Calculated properties

Ag solutes at the symmetric Σ11 (113)[1-10] tilt boundary in fcc Rh, on Rh sites, solute coverage 2.78 atoms/nm² / DFT (r2SCAN) / shortest silver-rhodium distance: 2.73 angstrom / QTAIM (Bader) atomic charge of the Ag solute: 0.06 e / extra boundary-normal displacement of the grains compared with the clean boundary (positive = expansion): 0.06 angstrom